{"compound": "LiTiSi2O6 pyroxene", "system": "(001) surface, 5.0 Å slab", "method": "DFT-HSE06", "magnetic moment per atom [μ_B/atom]": 0.10}
{"compound": "MnPd2Pt2Zn3", "space_group": "Pmmm, No. 47", "method": "PET-OMat-S (machine-learned potential)", "transverse elastic wave velocity in the polycrystal [km/s]": 2.158, "Debye temperature Θ_D from the average sound velocity [K]": 294.5}
{"compound": "Ga8AsP3Sb4", "space_group": "C2/m, No. 12", "method": "MACE-MPA-0 (machine-learned potential)", "Voigt–Reuss–Hill shear modulus [GPa]": 24.65, "Young's modulus E in the Hill approximation [GPa]": 64.17, "maximum zone-centre vibrational frequency of the computational cell [cm^-1]": 216.1, "energy of mixing ΔE_mix (reference states: Ga2PSb and Ga2AsSb, both in space group C2/m) [meV per atom]": 2.830, "ν (Hill average)": 0.302, "polycrystalline longitudinal sound velocity [km/s]": 3.769}
{"compound": "Ga5AlP4Sb2", "space_group": "Pmm2, No. 25", "method": "r²SCAN+rVV10", "computed widest gap in the density of states around E_F [eV]": 0.663, "computed HOMO-LUMO gap [eV]": 0.663}
{"compound": "CsAuSe3", "space_group": "C2/c, No. 15", "system": "(001) surface, 7.1 Å slab", "method": "DFT-PBEsol", "computed smallest direct gap [eV]": 1.440}
{"compound": "pyrochlore-type In2Si2O7", "method": "DFT-PBEsol", "hole effective mass m_h* harmonically averaged over directions [m0]": 1.605, "Voigt–Reuss–Hill shear modulus [GPa]": 102.7, "Young's modulus E in the Hill approximation [GPa]": 270.7, "c11 [GPa]": 438.0, "c12 [GPa]": 152.7, "c44 [GPa]": 82.25}
{"compound": "TaMoS3Se", "space_group": "Cm", "system": "sheet, 1 layer", "method": "HSE06+D3(BJ)", "remark": "doubtful: it includes the strain energy of another functional's geometry", "heat of formation [eV/atom]": -0.90}
{"compound": "LaNiSb", "space_group": "P6_3/mmc, No. 194", "system": "Bi-for-Sb substitution (Bi_{Sb}), 1 out of 8", "method": "DFT-HSE06", "substitutional energy [eV]": 0.76}
{"compound": "Li6AsPS2Se6", "space_group": "Cm, No. 8", "method": "EV93", "hole effective mass m_h* harmonically averaged over directions [m0]": 1.301}
{"compound": "Sr2SbSnAs", "space_group": "P-1, No. 2", "system": "Si-for-As substitution (Si_{As}), 1 out of 6", "method": "r²SCAN+D3(BJ)-ATM", "total spin moment per cell [μ_B]": 1, "largest on-site spin moment [μ_B]": 0.208}
{"compound": "Ca2AlNbO6", "space_group": "P21/c", "method": "MACE-MPA-0 (machine-learned potential)", "heat of formation [eV/atom]": -3.12}
{"compound": "Al2NP", "space_group": "Pmc2_1, No. 26", "system": "C-for-N substitution (C_{N}), 1 out of 16", "method": "DFT (LDA)", "remark": "doubtful: it includes the strain energy of another functional's geometry", "substitutional energy [eV]": 3.49}
{"compound": "TiSn4S9Se", "space_group": "Cm, No. 8", "system": "sheet, 1-layer", "method": "r²SCAN+rVV10", "EA [eV]": 5.82}
{"compound": "Hf5Co4Pd", "space_group": "P4/mmm, No. 123", "method": "DFT-PBEsol", "magnetic moment per atom [μ_B/atom]": 0.21}
{"compound": "RbRuF6", "system": "(11-20) film, with a thickness of about 8 Å", "method": "DFT-r2SCAN", "EA [eV]": 6.38}
{"compound": "Cd5Hg3Se2Te6", "space_group": "Pmm2, No. 25", "method": "DFT-PBEsol", "computed HOMO-LUMO gap [eV]": 0.000}
{"compound": "Ge4SeTe3", "space_group": "P2/c, No. 13", "system": "(010) surface, 16.5 Å slab", "method": "DFT-r2SCAN", "valence band maximum below the vacuum level [eV]": 4.55}
{"compound": "WTiSiC3", "space_group": "P3m1", "system": "(11-20) surface, 6.3 Å film", "method": "DFT-r2SCAN", "computed band-gap energy [eV]": 0.00}
{"compound": "YHI2", "space_group": "R3m", "method": "HSE06+D3(BJ)", "hole effective mass m_h* harmonically averaged over directions [m0]": 1.189, "Voigt–Reuss–Hill shear modulus [GPa]": 21.41, "Young's modulus E in the Hill approximation [GPa]": 52.48, "ν (Hill average)": 0.226}
{"compound": "NaYTl2Cl6", "space_group": "R-3, No. 148", "system": "(11-20) surface, 15.0 Å slab", "method": "DFT-PBEsol", "valence band maximum below the vacuum level [eV]": 6.78}
{"compound": "Cd2ZnSe3", "space_group": "Cmc2_1, No. 36", "system": "(110) surface, 8.2 Å slab", "method": "GAM", "remark": "doubtful: it includes the strain energy of another functional's geometry", "surface energy γ [J/m^2]": 0.23}
{"compound": "Ba2Bi2S5", "space_group": "C2/m", "system": "(110) surface, 9.7 Å film", "method": "r²SCAN+SOC", "remark": "doubtful: it includes the strain energy of another functional's geometry", "surface energy γ [J/m^2]": 0.35}
{"compound": "LaNpAu4Ge4", "space_group": "Cmmm, No. 65", "method": "DFT-r2SCAN", "computed band-gap energy [eV]": 0.00}
{"compound": "BaO6Cl2", "space_group": "Fdd2", "system": "(010) surface, 6.7 Å film", "method": "DFT-HSE06", "EA [eV]": 1.12}
{"compound": "LaRhNiSnSb", "space_group": "P4/nmm, No. 129", "method": "DFT-HSE06", "remark": "doubtful: it includes the strain energy of another functional's geometry", "heat of formation [eV/atom]": -0.91}
{"compound": "MnPt2Se6", "space_group": "C2/m, No. 12", "system": "sheet, 1-layer", "method": "r²SCAN+rVV10", "average nearest-neighbor distance [angstrom]": 2.492, "separation of the outermost nuclei along the surface normal [angstrom]": 2.752, "lattice parameter a [angstrom]": 3.641, "length of lattice vector b [angstrom]": 18.82}
{"compound": "TiTcPtAl", "space_group": "F-43m, No. 216", "system": "neutral Ti-on-Al antisite defect (Ti_{Al}), 32 atoms/cell", "method": "DFT-HSE06", "computed widest gap in the density of states around E_F [eV]": 0.652, "computed HOMO-LUMO gap [eV]": 0.000}
{"compound": "CaPd4Ga2Al", "space_group": "R-3m", "system": "neutral Al-on-Ga antisite, 32-atom cell, from the pure elements", "method": "SevenNet-0 (machine-learned potential)", "ΔE_f [eV]": -0.11}
{"compound": "Cr2InCl6", "space_group": "P-31m, No. 162", "method": "r²SCAN+rVV10", "magnetic moment per atom [μ_B/atom]": 0.78}
{"compound": "Ga6AlN3P4", "space_group": "R3m, No. 160", "system": "neutral missing P atom (v_{P}) (site 1 of 4), pure-element reservoirs, 42-atom supercell", "method": "DFT-PBEsol", "remark": "doubtful: it includes the strain energy of another functional's geometry", "ΔE_f [eV]": 1.90}
{"compound": "Hf2Zr2C2SO", "space_group": "P2/m", "method": "SevenNet-l3i5 (machine-learned potential)", "bulk modulus B_0 [GPa]": 193}
{"compound": "Y2SnC", "space_group": "R-3m, No. 166", "method": "DFT-r2SCAN", "heat of formation [eV/atom]": -0.71}